Calculated properties

formula & space group & system & functional & remark & net moment [μB/atom] \\
\hline
(110) Cr$_{5}$Ir surface & P4/mmm, no. 123 & 8.0 Å thick & r²SCAN & doubtful & 0.49 \\
IrCo3 & P-6m2 & (11-20) surface, 3.9 Å film & GGA-PBEsol & - & 1.40 \\
(11$\bar{2}$0) CoCu$_{2}$Ni surface & P3m1, no. 156 & 7.4 Å thick & GGA-PBEsol & - & 0.57 \\
(001) Bi$_{2}$U surface & P4/nmm, no. 129 & 8.8 Å thick & GGA-PBEsol & not the ground state & 0.71 \\
Ca$_{6}$O$_{4}$S$_{4}$V & I4/mmm, no. 139 & - & r²SCAN & - & 0.07 \\
(11$\bar{2}$0) CoCu$_{6}$Ni surface & R3m, no. 160 & 6.2 Å thick & GGA-PBEsol & - & 0.30 \\
CoPt$_{2}$W & I4/mmm, no. 139 & - & r²SCAN & - & 0.34 \\
FeIr4Zn & - & (110) film, about 8 Å thick, with Mn for the outermost Fe & BEEF-vdW & - & 0.44 \\
Mn5Co6Si & Immm & - & GGA-PBEsol & - & 1.74 \\
RhNiCu2 & R-3m & (11-20) surface, 3.9 Å film & GGA-PBEsol & - & 0.25 \\
(001) GdPd$_{2}$Si surface & Pnma, no. 62 & 8.3 Å thick & HISS & - & 1.81 \\
(010) NbSb$_{4}$V surface & Cm, no. 8 & 3.6 Å thick & GGA-PBEsol & - & 0.21 \\
CoIr$_{3}$ & - & (100) surface slab, t ≈ 8 Å, outermost Co atoms replaced with Rh & r²SCAN & - & 0.34 \\
FeO$_{8}$PtSr$_{4}$ & Cmmm, no. 65 & - & GGA-PBEsol & - & 0.28 \\
(001) Ni$_{2}$Pt surface & Cmcm, no. 63 & 9.2 Å thick & GGA-PBEsol & - & 0.60 \\
(100) CoP$_{2}$SrV surface & I$\bar{4}$m2, no. 119 & 5.7 Å thick & r²SCAN & - & 0.41 \\
Mn2ZrWO8 & Cmmm & (100) surface, 9.7 Å film & GGA-PBEsol & not the ground state & 0.67 \\
(100) NiPd$_{3}$ surface & I4/mmm, no. 139 & 3.8 Å thick & PBEsol+SOC & - & 0.47 \\
(010) La$_{2}$O$_{6}$ScTi surface & P2$_{1}$/c, no. 14 & 11.3 Å thick & HSEsol & - & 0.10 \\
(001) Ge$_{2}$IrMo$_{2}$Ni surface & P$\bar{4}$m2, no. 115 & 6.3 Å thick & HSEsol & - & 0.45 \\
CoH$_{2}$O$_{2}$ & P$\bar{3}$m1, no. 164 & atomically thin sheet, 1-layer slab & r²SCAN & - & 0.60 \\
(101) GaMnSi surface & I4/mmm, no. 139 & 8.7 Å thick & LDA & - & 0.39 \\
ErMnO3 & Pnma & - & HSE & - & 1.40 \\
(110) AlCoCuIr surface & F$\bar{4}$3m, no. 216 & 6.2 Å thick & GGA-PBEsol & - & 0.39 \\
Al$_{2}$Mn & Fddd, no. 70 & - & r²SCAN & - & 0.74 \\
(110) CuNi$_{3}$ surface & P4/mmm, no. 123 & 3.5 Å thick & mBEEF & - & 0.57 \\
RuVW & - & (100) surface slab, t ≈ 8 Å, outermost Ru atoms replaced with Fe & GGA-PBEsol & - & 0.31 \\
Cu$_{2}$MnRb$_{2}$Te$_{4}$ & C2/m, no. 12 & - & r²SCAN & - & 0.42 \\
LuVO3 & Pnma & (100) surface, 8.3 Å film & HSEsol & - & 0.40 \\
Co$_{4}$GeSi$_{3}$V$_{2}$ & Amm2, no. 38 & - & r²SCAN & - & 0.54 \\
(10$\bar{1}$0) AgCuF$_{6}$ surface & R$\bar{3}$, no. 148 & 6.1 Å thick & HISS & - & 0.12 \\
CrPt3 & P63/mmc & (0001) surface, 4.5 Å film & HSE & doubtful: the cells may be in different spin or electronic states, so their differences needn't come from the stated change & 0.85 \\